First-principles data

DFT-r2SCAN predicts that FeMnLa₃Sb₃O₁₄ (R-3m, No. 166) has a density of 6.347 g/cm³, a mean distance to the nearest neighbour of 2.040 Å, a lattice constant a of 7.558 Å, a lattice constant c of 17.72 Å, a mean distance from Mn to its 2 nearest neighbours of 2.177 Å and a mean distance from Fe to its 2 nearest neighbours of 1.958 Å.
DFT-r2SCAN predicts that Au₈ScHf₅ (Amm2, No. 38) has a density of 15.74 g/cm³, a mean distance to the nearest neighbour of 2.866 Å, a lattice constant a of 4.985 Å, a lattice constant b of 4.985 Å, a lattice constant c of 21.34 Å and a mean distance from Sc to its 5 nearest neighbours of 2.873 Å.
DFT-r2SCAN predicts that Sn5CdTeSe5 (Cm) has a density of 6.034 g/cm³, a mean distance to the nearest neighbour of 2.825 Å, a lattice constant a of 7.329 Å, a lattice constant b of 12.78 Å, a lattice constant c of 7.636 Å and a β of the conventional cell of 109.1 °.
DFT-PBEsol predicts that SnGe₂SiTe₅S₃ (P1, No. 1) has a density of 4.753 g/cm³, a mean distance to the nearest neighbour of 2.383 Å, a lattice constant a of 5.660 Å, a lattice constant b of 6.070 Å, a lattice constant c of 10.44 Å and a mean distance from Te to its 2 nearest neighbours of 2.642 Å.
DFT-r2SCAN gives Bi4Y3InO12 (P1) a density of 7.744 g/cm³, a mean distance to the nearest neighbour of 2.200 Å, a lattice constant a of 5.731 Å, a lattice constant b of 6.131 Å, a lattice constant c of 8.602 Å and a mean distance from In to its 6 nearest neighbours of 2.212 Å.
DFT-r2SCAN gives Mg2Y2Rh4SnSi3 (Cm) a density of 6.609 g/cm³, a mean distance to the nearest neighbour of 2.565 Å, a lattice constant a of 15.38 Å, a lattice constant b of 4.234 Å, a lattice constant c of 7.371 Å and a β of the conventional cell of 118.3 °.
DFT-r2SCAN gives Nb₈B₄Sn₂SeS (Imm2, No. 44) a density of 7.557 g/cm³, a mean distance to the nearest neighbour of 2.392 Å, a lattice constant a of 3.351 Å, a lattice constant b of 25.57 Å, a lattice constant c of 5.820 Å and a mean distance from S to its 6 nearest neighbours of 2.609 Å.
DFT-r2SCAN gives Ga₅InPAs₅ (P1, No. 1) a density of 5.188 g/cm³, a mean distance to the nearest neighbour of 2.437 Å, a lattice constant a of 6.980 Å, a lattice constant b of 6.983 Å, a lattice constant c of 6.985 Å and a mean distance from Ga to its 4 nearest neighbours of 2.446 Å.
DFT-r2SCAN predicts that Cr₈B₃C (P422, No. 89) has a density of 7.003 g/cm³, a mean distance to the nearest neighbour of 2.140 Å, a lattice constant a of 5.072 Å, a lattice constant c of 4.245 Å, a mean distance from B to its 10 nearest neighbours of 2.164 Å and a mean distance from C to its 10 nearest neighbours of 2.144 Å.
DFT-PBEsol gives MoLi₂NaO₃F₃ (R3, No. 146) a density of 3.520 g/cm³, a mean distance to the nearest neighbour of 1.902 Å, a lattice constant a of 5.203 Å, a lattice constant c of 14.35 Å, a mean distance from Na to its 6 nearest neighbours of 2.327 Å and a mean distance from Li to its 6 nearest neighbours of 2.109 Å.
DFT-HSE06 predicts that Ba4Mg4AsP3O2 (Amm2) has a density of 4.439 g/cm³, a mean distance to the nearest neighbour of 2.523 Å, a lattice constant a of 6.151 Å, a lattice constant b of 6.151 Å, a lattice constant c of 16.73 Å and a mean distance from As to its 8 nearest neighbours of 3.042 Å.
DFT-r2SCAN predicts that Lu2V3O8 (C2/m) has a density of 6.931 g/cm³, a mean distance to the nearest neighbour of 2.005 Å, a lattice constant a of 10.90 Å, a lattice constant b of 5.847 Å, a lattice constant c of 5.059 Å and a β of the conventional cell of 110.4 °.
DFT-r2SCAN gives W₄Mo₃TaB₄ (Amm2, No. 38) a density of 13.94 g/cm³, a mean distance to the nearest neighbour of 2.331 Å, a lattice constant a of 4.789 Å, a lattice constant b of 7.871 Å, a lattice constant c of 7.884 Å and a mean distance from Ta to its 15 nearest neighbours of 2.787 Å.
DFT-r2SCAN gives Mg₆Se₂STe₃ (P31m, No. 157) a density of 3.419 g/cm³, a mean distance to the nearest neighbour of 2.579 Å, a lattice constant a of 7.544 Å, a lattice constant c of 7.080 Å, a mean distance from Se to its 4 nearest neighbours of 2.625 Å and a mean distance from S to its 4 nearest neighbours of 2.506 Å.
DFT-r2SCAN gives V₃SiGe₅ (C2, No. 5) a density of 7.124 g/cm³, a mean distance to the nearest neighbour of 2.548 Å, a lattice constant a of 4.735 Å, a lattice constant b of 8.209 Å, a lattice constant c of 6.525 Å and a β of the conventional cell of 90.01 °.
DFT-r2SCAN predicts that AlInO2 (I4mm) has a density of 4.809 g/cm³, a mean distance to the nearest neighbour of 1.980 Å, a mean distance from In to its 4 nearest neighbours of 2.232 Å and a mean distance from Al to its 4 nearest neighbours of 1.896 Å.
DFT-r2SCAN predicts that Sn₂HfIn₄O₁₂ (P1, No. 1) has a density of 7.642 g/cm³, a mean distance to the nearest neighbour of 2.073 Å, a lattice constant a of 6.200 Å, a lattice constant b of 6.238 Å, a lattice constant c of 6.278 Å and a mean distance from Sn to its 6 nearest neighbours of 2.087 Å.
HSE06+D3 predicts that Ga₂TeSe (P2/m, No. 10) has a density of 5.099 g/cm³, a mean distance to the nearest neighbour of 2.496 Å, a lattice constant a of 6.786 Å, a lattice constant b of 3.940 Å, a lattice constant c of 8.663 Å and a β of the conventional cell of 103.3 °.
DFT-r2SCAN gives Al₂InScCu₄Se₈ (Amm2, No. 38) a density of 4.975 g/cm³, a mean distance to the nearest neighbour of 2.432 Å, a lattice constant a of 8.098 Å, a lattice constant b of 8.097 Å, a lattice constant c of 11.19 Å and a mean distance from Sc to its 4 nearest neighbours of 2.589 Å.
DFT-PBEsol predicts that LiNa₃Po₄Se₄S₄ (C222, No. 21) has a density of 5.745 g/cm³, a mean distance to the nearest neighbour of 2.811 Å, a lattice constant a of 8.272 Å, a lattice constant b of 11.48 Å, a lattice constant c of 8.255 Å and a mean distance from Na to its 6 nearest neighbours of 2.961 Å.
HSE06+D3 gives GaAlGe₂S₆ (P312, No. 149) a density of 3.487 g/cm³, a mean distance to the nearest neighbour of 2.269 Å, a lattice constant a of 6.024 Å, a lattice constant c of 6.581 Å, a mean distance from Al to its 6 nearest neighbours of 2.455 Å and a mean distance from Ga to its 6 nearest neighbours of 2.497 Å.
DFT-HSE06 gives Sr2Ca2S3O (Imm2) a density of 3.289 g/cm³, a mean distance to the nearest neighbour of 2.641 Å, a lattice constant a of 5.680 Å, a lattice constant b of 5.796 Å, a lattice constant c of 11.28 Å and a mean distance from O to its 6 nearest neighbours of 2.732 Å.
DFT-HSE06 gives Al₃Ga₂SbP₄ (Cm, No. 8) a density of 3.538 g/cm³, a mean distance to the nearest neighbour of 2.390 Å, a lattice constant a of 13.12 Å, a lattice constant b of 3.959 Å, a lattice constant c of 9.684 Å and a β of the conventional cell of 119.6 °.
DFT-r2SCAN predicts that IrCoSb₂O₈ (P-1, No. 2) has a density of 7.719 g/cm³, a mean distance to the nearest neighbour of 1.919 Å, a lattice constant a of 4.556 Å, a lattice constant b of 5.288 Å, a lattice constant c of 5.971 Å and a mean distance from Ir to its 6 nearest neighbours of 1.960 Å.